| Formula | Symmetry | Case | Method | Computed smallest direct gap [eV] |
|---|---|---|---|---|
| LiZnF3 | Cmcm, orthorhombic | at p = 16 GPa | PBE0@PBE | 8.525 |